gallium nitride (GaN), complex formed by gallium-site lithium and gallium-site boron, spin-1/2 center with charge -1 and roughly C1 symmetry; r²SCAN on HSE06 geometries; sum of B atomic spin populations: -0.01 electrons; sum of Ga atomic spin populations: -0.01 electrons; sum of Li atomic spin populations: 0.01 electrons; sum of N atomic spin populations: 1.01 electrons
Ge(110), with one H on each top Ge atom, etch step (*Ge)(*GeH)2GeBr + H2O(g) → (*Ge)(*GeH)GeBr(OH) + *GeH2 (H2O breaking the Ge-Ge chain bond), 1.36 nm² cell; transition-state theory on HSE06-D3(BJ)//r²SCAN+rVV10 (remark: r2SCAN+rVV10 missed its lab check on barriers); log10 of the reaction rate per free site in s⁻¹ from the gas phase at 1 Torr and 25 °C: -38.9; log10 of the reaction rate per free site in s⁻¹ from the gas phase at 1 Torr and 250 °C: -21.1; log10 of the reaction rate per free site in s⁻¹ from the gas phase at 1 Torr and 600 °C: -11.5; log10(k/s⁻¹) for barrier crossing from the adsorbed state at 25 °C: -33.2; log10(k/s⁻¹) for barrier crossing from the adsorbed state at 250 °C: -14.4